| crystal | symmetry | system | functional | largest atomic shift in the host crystal [Å] |
|---|---|---|---|---|
| Cr2S3 | R-3, #148 | B(i) (q = 0) defect, cell size N_atoms = 30 | DFT (PBEsol) | 0.509 |
| Ba2HfO4 | I4/mmm, #139 | Cu(i) (q = 0) defect, cell size N_atoms = 35 | DFT (PBE) | 0.497 |
| perovskite AlCTi3 | - | O(i) (q = 0) defect, cell size N_atoms = 40 | DFT (r2SCAN) | 0.216 |
| WC-type NNb | P-6m2, #187 | O(i) (q = 0) defect, 36-atom supercell at -0.5% (0001) epitaxial strain | DFT (PBE) | 0.151 |